First-principles data

1. delta-tantalum(III) nitride: r2SCAN bulk modulus B 354 GPa; vs measured: TaN (phase not stated): bulk modulus 288 GPa
2. NaSrP (#189), (10-11)-oriented surface: r2SCAN surface energy σ 0.70 J m-2
3. C6O2F4 (tetrafluorobenzoquinone) (#14), (10-1)-oriented surface: r2SCAN+rVV10 surface energy σ 0.14 J m-2
4. In3SbTe2 (indium antimony telluride) (#71): r2SCAN+rVV10 calculated band gap 0.00 eV
5. ordered MgSe0.2S0.8 (#139): diffusion Monte Carlo on cohesion (with LDA's fixed nodes, against r2SCAN+rVV10) DMC correction to E_coh -0.19 eV atom⁻¹
6. Cu2Cd3P10 (R3m): r2SCAN, harmonic r2SCAN-calculated lowest optical vibrational frequency at Γ (minus sign for imaginary modes) 60 cm⁻¹, ω_max(Γ) (r2SCAN, no LO-TO splitting) 474 cm⁻¹, r2SCAN minimum phonon frequency ω_min over cell-doubling modes (< 0 if imaginary) 45 cm⁻¹, r2SCAN imaginary soft-mode frequency (most negative value, 0 if none) 0 cm⁻¹, maximum phonon frequency (r2SCAN) 480 cm⁻¹, mode-averaged phonon frequency ω_avg from the r2SCAN meta-GGA 251 cm⁻¹
7. ullmannite-type IrSbSe: HSE06, with r2SCAN's spin-orbit correction calculated energy gap of the cell's light-absorbing material 1.83 eV
8. K4BeAs2 (#166): HSE06 calculated minimum direct band gap 1.63 eV
9. PaPd2Sn (#225), (100)-oriented surface: r2SCAN work function Φ 4.13 eV
10. LiBH3 (#12), (001)-oriented surface: r2SCAN surface energy σ 0.21 J m-2
11. HfTi2N4 (#63), (130)-oriented surface: r2SCAN+rVV10 work function Φ 4.31 eV
12. TaAu2 (#191), (10-11)-oriented surface: r2SCAN work function Φ 4.77 eV
13. roquesite (copper indium disulfide): r2SCAN net spin moment 0.00 μB/atom
14. Ag2ZrTeO6 (R-3), (01-15) surface: r2SCAN surface energy σ 1.13 J m-2
15. Li2RhGa (#225): r2SCAN net spin moment 0.00 μB/atom
16. tetragonal Sr2ZnMoO6: r2SCAN E_f -2.60 eV atom⁻¹
17. Al2VTe4 (#164): r2SCAN+rVV10 modulus of rigidity (G) 17 GPa, E-modulus 44 GPa
18. chalcopyrite copper thiogallate, (102)-oriented surface: r2SCAN+rVV10 surface energy σ 0.77 J m-2
19. CaLaAlO4 (#107): HSE06 E (HSE06) 234 GPa, modulus of rigidity (G) 92 GPa, bulk modulus B 169 GPa, ΘD 601 K
20. AgAl(SO4)2 (#12): r2SCAN+rVV10 volume 11.7 Å^3/atom
21. Mn2Fe5 (P-1): PBEsol+DMFT at 600 K with a fixed double counting minimum of the magnetic-ion character at the VBM and at the CBM (DMFT, 0 if gapless or if the gap is set by a wide band) 0.00 %, mean long-time local moment on manganese in dynamical mean-field theory 3.06 Bohr magnetons
22. rock-salt LaN (Fm-3m): r2SCAN net spin moment 0.00 μB/atom
23. PrAsTe (Pnma), (102) surface: r2SCAN surface energy σ 0.72 J m-2
24. cubic barium metastannate: r2SCAN+rVV10 modulus of rigidity (G) 106 GPa, E-modulus 261 GPa; vs measured: shear modulus 99.9 GPa (cubic, ceramic), Young's modulus 244 GPa (cubic, ceramic)